{"formula": "Sc4As3Te", "sg": "Cmmm, No. 65", "case": "Zr_Sc (next to 5 As and 1 Te), 1 in 16", "xc": "DFT (PBEsol)", "ΔE_sub [eV]": 0.60}
{"formula": "Ca3MgPd8", "sg": "R3m", "case": "Hf substituting for Ca (next to 3 Ca, 1 Mg and 12 Pd), 1 in 12", "xc": "mBEEF", "remark": "doubtful: it includes the strain energy of another functional's geometry", "ΔE_sub [eV]": 0.79}
{"formula": "Zr3SSe4Te", "sg": "P3m1, No. 156", "case": "I_S, 1 in 4", "xc": "r2SCAN+rVV10", "ΔE_sub [eV]": 0.89}
{"formula": "Mg2Zn5O7", "sg": "C2/m, No. 12", "case": "Ag_Zn (site 1 of 3), 1 in 15", "xc": "TM", "remark": "doubtful: it includes the strain energy of another functional's geometry", "ΔE_sub [eV]": 3.43}